When Sr₅BiP₂ (I4/mcm, No. 140) is calculated with r2SCAN+rVV10, the number of electrons outside the atoms per formula unit is 0.37.
When Y₅Zn₂Sn (I4/mcm, No. 140) is calculated with DFT-r2SCAN, the number of electrons outside the atoms per formula unit is 0.29.
When Sc2Ni (Fd-3m) is calculated with DFT-r2SCAN, the number of electrons outside the atoms per formula unit is 0.39.
We ran DFT-r2SCAN on Sc₂Ir (Fd3̄m, No. 227) and found that its number of electrons outside the atoms per formula unit is 0.20.
When Zr5Ga (P4/mmm) is calculated with DFT-r2SCAN, the number of electrons outside the atoms per formula unit is 0.06.
When La₄MgAg (P4/mmm, No. 123) is calculated with DFT-r2SCAN, the number of electrons outside the atoms per formula unit is 0.02.
When Y₆N₅ (C2/m, No. 12) is calculated with DFT-r2SCAN, the number of electrons outside the atoms per formula unit is 0.70.
We ran DFT-r2SCAN on OsBe₄Si (F4̄3m, No. 216) and found that its number of electrons outside the atoms per formula unit is 1.48.
When Na₄Ag (I4₁/a, No. 88) is calculated with DFT-r2SCAN, the number of electrons outside the atoms per formula unit is 0.51.
We ran DFT-r2SCAN on BaSr₃Zn (C2/m, No. 12) and found that its number of electrons outside the atoms per formula unit is 0.26.
We ran DFT-r2SCAN on CaMgAl (Amm2, No. 38) and found that its number of electrons outside the atoms per formula unit is 0.07.
We ran r2SCAN+rVV10 on Fr6At2Br3 (C2/m) and found that its number of electrons outside the atoms per formula unit is 0.27.